ordered Mg0.5Cd0.5S0.5Se0.5(1 1 0) (P4/mmm, No. 123), thickness t = 8.2 Å / HSE06 / IP: 5.2 eV